Computed values

At the r2SCAN+U level, V₂Mo₂O₁₁ (#11) shows a mean atomic volume of 13 Å3/atom.
According to HSE06 with spin-orbit coupling where it matters, at 300 K, Ga4SnSb2Te (I-42m) has a HSE06 hole DOS mass of 0.46 m_0.
According to PBEsol, LaTi₇Ta₈C₁₆ (#2) has a mass density of 9.99 g/cc, a decomposition energy (negative if stable) of 138 meV/atom and a DOS at the Fermi level of 0.31 per eV per atom.
According to r2SCAN, calcium-ferrite-type CaGa₂O₄(001) surface has an ionization potential of 5.0 eV.
At the r2SCAN+rVV10 level, SmSb3Se6 (P21/m) shows a ΔHf of -0.8 eV per atom.
According to r2SCAN, the (20-21) surface of Ru3Rh (P63/mmc) has a surface energy γ of 3.0 J m⁻².
According to r2SCAN+rVV10, Bi₃TeS₆ (#11) has an exfoliation energy normalised by in-plane area of 46.3 meV Å⁻² and an exfoliation energy without dispersion correction of 28.9 meV Å⁻².
According to r2SCAN+rVV10, BaNbS3 (P63/mmc) has a mean atomic volume of 23 Å3/atom.
According to r2SCAN+rVV10, Na₂PbI₄ (#65) has a net spin moment of 0.0 μB/atom.
According to RPBE, the (001) surface of HfPt6Sn (P4/mmm) has an adsorption energy of atomic hydrogen at the GGA-RPBE level of -0.44 eV, an adsorption energy of atomic sulfur at the GGA-RPBE level of -1.90 eV and a hydrogen adsorption energy minus sulfur adsorption energy calculated with the RPBE functional of 1.46 eV.
According to r2SCAN+rVV10, Rb₃AuSn₄ (#59) has a shear modulus of 9 GPa and a Young's modulus (Y) of 22 GPa.
At the r2SCAN level, Fe₅Al₄Si(105) surface (#123) shows a surface energy γ of 1.6 J m⁻².
At the r2SCAN level, La₄Ir (#57) (spin-restricted) shows a theoretical bandgap of 0.0 eV.
At the r2SCAN level, Ti₆O₇ (#2) shows a net spin moment of 0.0 μB/atom.
According to r2SCAN, KZnAs(001) surface (#129) has a surface energy γ of 0.1 J m⁻².
According to r2SCAN, Hf₂Al(112) surface (#140) has a surface energy γ of 2.0 J m⁻².
According to r2SCAN, NdAlGe(105) surface (#109) has a surface energy γ of 1.1 J m⁻².
At the r2SCAN level, Ba6ZrO8 (Fm-3m) (element: O) shows a mean screening shift of the O 1s core level of 1.32 eV.
At the LDA level, SrIr₂Ge₂(105) surface (#139) shows a surface energy γ of 1.4 J m⁻².
According to r2SCAN+rVV10, K2MoF5 (C2/c) has a ΔHf of -2.9 eV per atom.
According to r2SCAN+rVV10, Mg₂Ni₃P(112̄3) surface (#166) (spin-restricted) has a surface energy γ of 1.8 J m⁻².
At the SCAN level, an Oᵢ center in GeSiS₄ (#82) shows a binding energy of an extra oxygen atom to the host lattice of 1.00 eV, a ΔV on adding one O atom of 19.6 Å³ and a change in the cell's net magnetic moment due to a single oxygen interstitial of 0.00 Bohr magnetons.
At the r2SCAN level, FeB-type ZrGe(211) surface shows a surface energy γ of 1.5 J m⁻².
At the optB86b-vdW level, Ti₂AsTe₂(0001) surface (#166) shows an E_vac − EF of 5.1 eV.
At the r2SCAN level, C15b Laves phase CaMgNi₄(110) surface shows an E_vac − EF of 3.5 eV.
According to r2SCAN+U, Ba8LuCr7F40 (P1) has a mean atomic volume of 14 Å3/atom.
At the r2SCAN level, LiCo₂Ni₅ (#123) shows a site magnetic moment (max.) of 2.02 Bohr magnetons, a saturation magnetisation μ_0M_s of 0.96 T, an unsigned degree of spin polarisation at EF of 64 % and a FM stabilisation energy against the most favourable competing order of 34 meV per magnetic atom.
At the RPBE level, spinel MgMn₂O₄(001) surface (#141) shows an adsorption energy of atomic oxygen at the GGA-RPBE level of 1.77 eV.
According to PBE0, Mg8NiSc15O32 (C2/m) (remark: the magnetic order is undecided) has a site magnetic moment (max.) of 0.90 Bohr magnetons and a saturation magnetisation μ_0M_s of 0.02 T.
According to r2SCAN, Nb3GaC (Cmcm) has a bulk modulus of 209 GPa.
According to HSEsol, CaSiTeO₆ (#149) has a theoretical minimum direct band gap of 6.02 eV, a mass density of 4.66 g/cc and a decomposition energy (negative if stable) of -13 meV/atom.
According to r2SCAN, HfNb3N6 (P21/m) has a ΔHf of -1.3 eV per atom.